DFT results

Compound; Space group; System; Theory; Remark; Result
the gas-phase dissociation FeO(OH)⁻ → FeO + OH⁻; -; -; ωB97M-V//ωB97X-D3(BJ); not checked against measurements; energy change on dissociation at 0 K 4.28 eV
LaAg2Si2; I4/mmm; r2SCAN structure; LAK + Boltzmann transport with a constant mean free path; the same calculation in r2SCAN missed its lab check; "ordinary low-field Hall coefficient RH for B ∥ a at 295 K (negative for electrons) 4.69 ×10⁻¹⁰ m³/C; 295 K low-field ordinary Hall coefficient (B along c, electrons negative, holes positive) 1.32 ×10⁻¹⁰ m³/C; directional mean of the ordinary Hall coefficient for ωcτ ≪ 1 at 295 K (RH < 0 for electrons) 3.57 ×10⁻¹⁰ m³/C"
one Mo atom on substrate-free monolayer 1H-WSe₂ with a W-centred vacancy complex that includes all six Se neighbours, three from each face; -; -; r²SCAN+rVV10; "this method missed its lab check; the empty opening is metastable"; "Eb at the lowest-energy site, relative to the free atom (positive = bound) 6.34 eV; transition-state energy relative to the isolated atom, for passage through the sheet -5.89 eV; energy change on moving one Mo atom from the bulk to its most stable site -0.35 eV; E_f of the penetration transition state (μ_Mo = bulk Mo) 0.10 eV; energy relative to an adatom on the pristine sheet at its deepest site -5.61 eV; ΔETS for passing through the sheet (ref. adatom on pristine sheet) -5.16 eV"
amorphous 1:1:4 indium-gallium-zinc oxide; -; "In atom (with a share of the trapped electrons; neighbours O at 2.19, 2.28, 2.34 and 2.63 Å; nearest metal In at 3.36 Å; 1.83 Å from the defect) at an O vacancy (charge 0; the missing O was bonded to 2 In and 2 Zn; nearest metals In at 1.8 Å, In at 2.2 Å, Zn at 2.4 Å, Zn at 3.0 Å and Zn at 3.4 Å)"; DFT-r2SCAN; "not checked against measurements; a learned potential made the glass; it may ionize in a larger cell; with the core hole its sign may differ"; "In 1s binding energy shift without final-state effects, relative to the In average in the defect-free film 0.55 eV; change in the atom's initial-state In 1s binding energy on introducing the defect 0.16 eV"
the gas-phase dissociation C2HCl3 → CCl2CH + Cl; -; parent molecule: trichloroethylene; B2GP-PLYP-D3(BJ)//ωB97X-D3(BJ); not checked against measurements; bond dissociation energy D_0 3.99 eV
adsorbate-free α-MoO₃(010); -; ligand transfer O* + Hacac → O-H* + acac*, which hands acac to a top Mo atom (originally bonded to 6 O), 1.29 nm² cell; HSE06-D3(BJ)//r²SCAN+rVV10; "not checked against measurements; the slab may be too thin"; "reactant adsorption energy before reaction (negative means binding) -0.38 eV; reaction energy from the separated reactants to the product 0.34 eV; reaction energy ΔE = E(product) − E(separated reactants), most favorable site found -0.02 eV"
RuH₂(PF₃)₄* dissociation to RuH₂(PF₃)₃* + PF₃* over the Ru/Si-terminated CsCl-type RuSi(110) slab; -; -; RPBE//rev-vdW-DF2; the reactant is unbound in this method, so this means little; barrier height from the adsorbed reactant to the transition state 0.25 eV
Ni(tmeda)(CH3)Cl adsorbed on Ni(111); -; tmeda: tetramethylethylenediamine; optB88-vdW//rev-vdW-DF2; the same calculation in rev-vdW-DF2 missed its lab check; formation energy E_f with respect to solid nickel and gaseous CH₄, NH₃, HCl and H₂ 4.13 eV
amorphous 10:1:1 indium-gallium-zinc oxide; -; "O atom (bonded to 2 In and 1 Zn; 3.42 Å from the defect) at an O vacancy (charge 0; the missing O was bonded to 3 In; nearest metals In at 1.4 Å, In at 2.1 Å, In at 2.2 Å, In at 3.2 Å and In at 3.6 Å)"; HSE06 on r²SCAN geometries; "such values missed their lab check; a learned potential made the glass"; ¹⁷O quadrupole coupling C_Q (eQV_zz/h) 4.65 MHz
neutral F atom interacting with a neutral Pt atom in vacuum; -; lowest electronic state found, relative to the separate atoms; scalar-relativistic ωB97M-V; "not checked against measurements; lacks spin-orbit coupling, which matters here"; "interatomic potential energy U(r) at r = 0.8 Å 186.0 eV; interatomic potential energy U(r) at r = 0.9 Å 111.1 eV; interatomic potential energy U(r) at r = 1 Å 66.14 eV; interatomic potential energy U(r) at r = 1.1 Å 38.17 eV; interatomic potential energy U(r) at r = 1.2 Å 20.73 eV; interatomic potential energy U(r) at r = 1.3 Å 10.06 eV"
HCHO adspecies on the Al termination of CuAl₂(001) (theta phase); -; -; r²SCAN+rVV10//rev-vdW-DF2; the same calculation in rev-vdW-DF2 missed its lab check on binding energies; "harmonic Gibbs free energy of adsorption at 10 Pa and 200 °C -1.50 eV; harmonic Gibbs free energy of adsorption at 10 Pa and 300 °C -1.23 eV; harmonic Gibbs free energy of adsorption at 10 Pa and 400 °C -0.97 eV"
solid Si6O7Cl10 (SMILES Cl[Si]1(Cl)O[Si](Cl)(Cl)O[Si]2(Cl)O[Si](Cl)(Cl)O[Si](Cl)(Cl)O[Si](Cl)(O1)O2); -; molecular crystal, space group P21/m, 2 formula units per primitive cell; rev-vdW-DF2; -; "density 2.122 g/cm³; unit-cell length along the unique axis 20.708 Å"